Simulation summary

compound & symmetry & system & method & remark & only stable charge [e] \\
\hline
rutile germanium dioxide & P42/mnm & Pb at the Ge position (Pb_Ge) & r2SCAN with HSE06 band edges & - & 0.00 \\
alpha-As2Te3 & C2/m & P on As's site, on the 4i site with 3 Te neighbours at a mean 2.67 Å & DD-RSH-CAM & this method missed its lab check & 0.00 \\